Relaxed structures from a DFT study of the gas-phase ligand exchange HfF4 + Ga(CH3)3 → Hf(CH3)F3 + Ga(CH3)2F

They can include metastable forms and fragments. Learned potentials proposed many of the starting structures.

The products' complex (3 C, 4 F, 1 Ga, 9 H and 1 Hf atoms, singlet), relaxed in ωB97X-D3(BJ):
18
pbc="F F F"
Hf -1.588 1.18 0.051
F -2.935 1.268 1.406
F -0.779 -0.468 1.073
F -0.423 0.072 -1.31
F -2.628 1.791 -1.433
Ga 0.471 -1.306 -0.214
C 2.206 -0.548 0.224
H 2.635 -1.033 1.115
H 2.108 0.528 0.432
H 2.916 -0.676 -0.608
C -0.338 -3 -0.715
H 0.082 -3.37 -1.663
H -1.424 -2.882 -0.842
H -0.161 -3.764 0.057
C -0.22 2.828 0.54
H 0.521 2.982 -0.264
H -0.771 3.775 0.675
H 0.327 2.623 1.477

An intermediate (3 C, 4 F, 1 Ga, 9 H and 1 Hf atoms, singlet), relaxed in ωB97X-D3(BJ):
18
pbc="F F F"
Hf 1.459 -1.431 -0.166
F 2.283 -1.025 1.522
F 0.035 -0.928 -1.571
F 1.08 -3.294 -0.02
F 2.96 -1.36 -1.341
Ga -0.596 0.442 -0.185
C -0.827 -1.021 1.199
H -0.073 -1.655 1.697
H -1.632 -1.69 0.858
H -1.222 -0.424 2.039
C -2.142 1.46 -0.776
H -3.04 0.827 -0.824
H -2.346 2.292 -0.084
H -1.961 1.887 -1.774
C 1.25 1.277 -0.139
H 2.222 0.828 -0.42
H 1.141 2.094 -0.87
H 1.41 1.72 0.856
